DFT results

DFT (r2SCAN) gives a S-on-N substitution paired with a Si-on-B substitution in c-boron nitride (in the q = 0 charge state) (remark: such values missed their lab check) an initial-state N 1s BE shift vs. pristine bulk (one atom, 1.8 Å from defect center) of -2.46 eV, a N 1s binding-energy shift from the defect-free crystal in the initial-state approximation (average of 2 atoms 2.0 Å from the defect center) of -0.06 eV, a N 1s binding-energy shift from the defect-free crystal in the initial-state approximation (average of 2 atoms 2.9 Å from the defect center) of 0.37 eV, a N 1s binding-energy shift from the defect-free crystal in the initial-state approximation (average of 2 atoms 3.5 Å from the defect center) of -0.28 eV and an initial-state N 1s BE shift vs. pristine bulk (one atom, 4.1 Å from defect center) of -0.36 eV. DFT (r2SCAN) predicts that Ca on Al's site next to Sc on Al's site in wurtzite AlN (space group P63mc) (charge -1) (remark: such values missed their lab check) has an initial-state N 1s BE shift vs. pristine bulk (one atom, 3.6 Å from defect center) of -1.13 eV and an initial-state N 1s BE shift vs. pristine bulk (one atom, 4.3 Å from defect center) of 0.07 eV. DFT (r2SCAN) gives a Ca-on-Ga substitution paired with a Sn-on-Ga substitution in hexagonal gallium nitride (in the q = 0 charge state) (remark: such values missed their lab check) an initial-state N 1s BE shift vs. pristine bulk (one atom, 4.5 Å from defect center) of 0.13 eV.